DFT results

Cu3Ag3O2 (space group P1) by PBEsol+U (remark: doubtful: it includes the strain energy of another functional's geometry) → energy of mixing ΔE_mix (reference states: Ag3O and Cu3O, both in space group P-31m) 18.17 meV per atom